Computed values

Crystal  Symmetry  Method  Color coordinate L*  CIELAB a*  Colour coordinate b*  CIELAB chroma C*
As2 Cu2 O4 Se2 Y1  C2/m, no. 12  r²SCAN  61  -1  2  2
Au2 Ca1 In5  Immm, no. 71  r²SCAN  88  1  1  1
Ba1 Pd1 Sn6  P4/mmm, no. 123  r²SCAN  83  1  -1  1
Rh1 Zn1 Zr4  P4/mmm, no. 123  r²SCAN  82  0.00  2  2
Ba2 Ga6 Ir1 Pd1  R-3m, no. 166  r²SCAN  78  -2  0.00  2
F6 Li1 Pt1  R-3, no. 148  r²SCAN  47  -8  13  15
Au1 Cu1 Ni2 Zn4  R-3m, no. 166  r²SCAN  73  10  -5  11
Bi1 C2 Sb1 Sc4  P-6m2, no. 187  r²SCAN  76  -1  3  3
VRuIrGa  F-43m  r²SCAN  80  -1  2  3
Hf1 Rh8 Sb2  Immm, no. 71  r²SCAN  82  0.00  1  1
Cu3 Hf3 Ni2  P-62m, no. 189  r²SCAN  76  4  -3  4
V3 W1  Fm-3m, no. 225  r²SCAN  79  0.00  2  2